Simulation summary

Q: What does AM05 give for Mo4Pd5Pt3 (space group C2) (remark: doubtful: it includes the strain energy of another functional's geometry)?
A: The ΔE_mix vs. Immm MoPt2 and Immm MoPd2 is -16.64 meV atom⁻¹.